DFT results

* V$_3$K$_6$Cl$_{14}$ (P3, no. 143): r2SCAN+U+rVV10 shortest V–Cl distance 2.23 Å, shortest K–Cl distance 2.98 Å
* CaSnO$_3$ (calcium metastannate) (R$\bar{3}$c, no. 167): r²SCAN shortest Sn–O distance 2.05 Å, shortest Ca–O distance 2.30 Å
* C$_{10}$H$_{11}$NO$_2$ (P2$_1$, no. 4): r2SCAN+rVV10 shortest C–H distance 1.09 Å, shortest C–N distance 1.15 Å, shortest C–O distance 1.24 Å, shortest C–C bond length 1.36 Å
* Zn$_6$ScCa$_5$ (Cmmm, no. 65): r²SCAN shortest Sc–Zn distance 2.91 Å, shortest Ca–Zn distance 3.02 Å
* GaPd$_6$Fe (P4/mmm, no. 123): r²SCAN shortest Fe–Pd distance 2.72 Å, shortest Pd–Pd bond length 2.72 Å, shortest Pd–Ga distance 2.75 Å
* AlZr$_2$B$_2$ (Cmmm, no. 65): r²SCAN shortest B–B bond length 1.81 Å, shortest Zr–B distance 2.51 Å, shortest Al–B distance 2.56 Å
* Al$_2$InPt$_5$Ca$_2$ (P4/mbm, no. 127): r²SCAN shortest Pt–Al distance 2.50 Å, shortest Ca–Al distance 2.82 Å, shortest Pt–In distance 2.85 Å
* C$_{14}$H$_{18}$ClCuN$_4$S$_2$ (P$\bar{1}$, no. 2): r2SCAN+rVV10 shortest N–H distance 1.02 Å, shortest H–C distance 1.08 Å, shortest N–C distance 1.31 Å, shortest C–C bond length 1.38 Å, shortest C–S distance 1.68 Å, shortest N–Cu distance 2.02 Å
* NiPbSr$_2$O$_5$ (Cmc2$_1$, no. 36): r2SCAN+U shortest Ni–O distance 1.90 Å, shortest Pb–O distance 2.15 Å, shortest Sr–O distance 2.46 Å
* C$_{14}$H$_{12}$Br$_2$O$_2$ (P$\bar{1}$, no. 2): r2SCAN+rVV10 shortest C–H distance 1.08 Å, shortest C–O distance 1.21 Å, shortest C–C bond length 1.37 Å, shortest C–Br distance 1.90 Å
* Pu$_2$Li$_3$Br$_8$ (P$\bar{1}$, no. 2): r2SCAN+rVV10 shortest Li–Br distance 2.65 Å, shortest Pu–Br distance 2.88 Å
* K2CrPuS4 (P2/m): r²SCAN shortest Cr–S distance 2.52 Å, shortest Pu–S distance 2.75 Å, shortest K–S distance 3.08 Å
* VTiInBr$_6$ (C2, no. 5): r2SCAN+U+rVV10 shortest Ti–Br distance 2.59 Å, shortest V–Br distance 2.63 Å, shortest In–Br distance 3.18 Å
* Gd$_4$NS$_3$Cl$_3$ (P6$_3$mc, no. 186): r²SCAN shortest Gd–N distance 2.21 Å, shortest Gd–S distance 2.72 Å, shortest Gd–Cl distance 2.84 Å
* Zr$_6$ON (R32, no. 155): r²SCAN shortest Zr–N distance 2.25 Å, shortest Zr–O distance 2.27 Å
* HfY$_2$Tl$_2$Se$_6$ (C2/m, no. 12): r2SCAN+rVV10 shortest Hf–Se distance 2.69 Å, shortest Y–Se distance 2.85 Å, shortest Tl–Se distance 3.23 Å
* PdLaPO (P4/nmm, no. 129): r²SCAN shortest La–O distance 2.39 Å, shortest Pd–P distance 2.40 Å
* SrPbO2 (P21/m): r2SCAN+rVV10 shortest Pb–O distance 2.13 Å, shortest Sr–O distance 2.43 Å
* AuAs$_2$ (Pa$\bar{3}$, no. 205): r²SCAN shortest As–As bond length 2.44 Å, shortest Au–As distance 2.62 Å
* Cu2MnCl4 (Cmmm): r2SCAN+U shortest Cu–Cl distance 2.25 Å, shortest Mn–Cl distance 2.47 Å
* Al$_2$SeSBr$_2$ (Cm, no. 8): r2SCAN+rVV10 shortest Al–Br distance 2.25 Å, shortest Al–S distance 2.31 Å, shortest Al–Se distance 2.41 Å
* C4H7AsO2S2 (Fdd2): r2SCAN+rVV10 shortest H–O distance 0.98 Å, shortest C–H distance 1.09 Å, shortest C–O distance 1.42 Å, shortest C–S distance 1.82 Å, shortest As–O distance 1.83 Å
* Fe$_8$Ti$_3$Ge (R3m, no. 160): r²SCAN shortest Fe–Fe bond length 2.40 Å, shortest Ti–Fe distance 2.79 Å, shortest Fe–Ge distance 2.80 Å
* Au$_6$PtPd (P4/mmm, no. 123): r²SCAN shortest Au–Au bond length 2.87 Å, shortest Pd–Au distance 2.87 Å, shortest Pt–Au distance 2.88 Å